First-principles data

[DSH] cinnabar-type mercury(II) oxide, +1.5% biaxial strain in the (10-10) plane, other dimensions held: calculated energy band gap = 3.40 eV [lab value: unstrained HgO (montroydite, Pnma): band gap = 1.9 eV]
[PBEsol0] BiAgSr2 (Fm-3m): calculated energy band gap = 0.43 eV